Computed values

crystal, space group, case, method, remark, result
tetragonal Ag2Bi2O2SSe, P4mm, "tin-for-bismuth substitution (site 2 of 2), substituted fraction x = 1/8", r2SCAN+D3(BJ), -, cell parameter a 3.934 Å; lattice parameter c 9.306 Å; average distance from the dopant site to its 4 nearest neighbors 2.251 Å; volume change per atom -0.564 %
orthorhombic Zn6S5Se, C222, -, r²SCAN, -, enthalpy of formation -0.97 eV atom⁻¹
MgTi4N5, Immm, -, GGA-PBEsol, -, bulk modulus B0 269 GPa
Ca3MgPd8, Cm, "neutral C interstitial, 36-atom cell", optB88-vdW, -, density of states within about 0.4 eV of the Fermi energy 0.512 states/eV per atom
(10-10)-oriented hexagonal Ti3AsSe3 surface, P6_3/m, 8.5 Å slab, rMS-RPBEl, -, work function Φ 4.24 eV
trigonal Ca2SF2, P-3m1, -, HSE, -, enthalpy of formation -3.34 eV atom⁻¹
hexagonal Be2Ru intermetallic, P6_3/mmc, "(10-10) surface plane, 11.2 Å slab", DFT-LDA, -, density of states within about 0.2 eV of the Fermi energy 0.712 states/eV per atom
Ta2W3, R-3m, "neutral W vacancy (next to 6 Ta and 2 W), 35-atom cell", HSE, -, density of states within about 0.4 eV of the Fermi energy 0.426 states/eV per atom
Ga5PAs4, Imm2, "(100) surface, 7.9 Å film", GGA-PBEsol, -, surface formation energy 0.72 J m-2
monoclinic Y3CoTe (yttrium cobalt telluride), P2_1/m, -, PBEsol+DMFT, -, maximum long-time d-shell magnetic moment in the paramagnetic phase 0.143 μB; maximum instantaneous local moment of a d shell 1.443 μB; effective mass enhancement 1.102
LiLaRhSi2, F222, -, GGA-PBEsol, doubtful: it relaxed to a cell whose proportions differ from the given one's by over 8%, Debye temperature derived from elastic moduli 387.1 K
tetragonal TiWCr2N2 (titanium tungsten chromium nitride), P4mm, "(110) surface plane, 8.3 Å slab", HSE12+SOC, -, density of states within about 0.2 eV of the Fermi energy 0.237 states/eV per atom
monoclinic Si11C3, Cm, "arsenic-for-silicon substitution (site 7 of 11), substituted fraction x = 1/33", HSE, doubtful: it includes the strain energy of another functional's geometry, substitution energy 0.11 eV
trigonal MgZn2S2Te, P3m1, "neutral magnesium monovacancy, 54-atom cell, μi = μi(pure element)", PET-OMat-S (machine-learned potential), -, defect formation energy 3.71 eV
rhombohedral V2Mn3CoSi2 (vanadium manganese cobalt silicide), R3m, "(11-20) surface plane, 3.9 Å slab", r²SCAN, doubtful, total magnetic moment per atom 0.54 Bohr magnetons per atom
tetragonal CsCuO (cesium copper oxide), I4/mmm, -, GGA-PBEsol, -, bulk modulus B0 27 GPa